Crystal & Case & Method & Result \\
\hline
gaseous Bi(SH)⁻ & doublet, anion of: (sulfanyl)bismuth & ωB97X-D3(BJ) & Bi-S distance 2.550 Å \\
gaseous Bi(SH)3 & name: tris(sulfanyl)bismuth & ωB97X-D3(BJ) & Bi-S distance (center to ligand) 2.486 Å; smallest S-Bi-S angle 92 degrees; largest S-Bi-S angle 99 degrees \\